We ran r²SCAN on Eu2LiGe3 (space group Pnnm, #58) and found that its nearest neighbours (Ge–Ge) is 2.45 Å, its nearest neighbours (Li–Ge) is 2.71 Å and its nearest neighbours (Eu–Ge) is 3.00 Å. When Al2Zn3Se6 (space group R3, #146) is calculated with r²SCAN, the nearest neighbours (Zn–Se) is 2.37 Å and the nearest neighbours (Al–Se) is 2.40 Å. We ran r²SCAN on Ga3Co4Fe (space group P4/mmm, #123) and found that its nearest neighbours (Fe–Co) is 2.45 Å and its nearest neighbours (Co–Ga) is 2.48 Å. When Sc2BiTeO8 (space group Cmmm, #65) is calculated with r²SCAN, the nearest neighbours (Te–O) is 1.93 Å, the nearest neighbours (Sc–O) is 2.09 Å and the nearest neighbours (Bi–O) is 2.14 Å.